DFT results

CCHC(C)CHCCHC(a) → CHCCHC(C)CHC(a) + C(a) on the ruthenium (10-11) surface by harmonic transition-state theory on rev-vdW-DF2 (remark: this method missed its lab check on barriers) => log10 of the rate constant of the forward reaction in s⁻¹ at 200 °C 1.0, log10 of the rate constant of the forward reaction in s⁻¹ at 300 °C 3.2, log10 of the rate constant of the forward reaction in s⁻¹ at 400 °C 4.7, 300 °C reverse rate constant per site at unit coverages, log10(k/s⁻¹) 0.2
H-transfer step from adsorbed BHF2 to the Mo(111) surface, BHF2* → BF2* + H* by harmonic transition-state theory on rev-vdW-DF2 (remark: this method missed its lab check on barriers; no saddle was found on the path) => log10 of the rate constant of the forward reaction in s⁻¹ at 200 °C 12.7, log10 of the rate constant of the forward reaction in s⁻¹ at 300 °C 13.0, log10 of the rate constant of the forward reaction in s⁻¹ at 400 °C 13.1, 300 °C reverse rate constant per site at unit coverages, log10(k/s⁻¹) 11.0, log₁₀ of the surface reaction probability per collision from the gas phase at 300 °C 0.0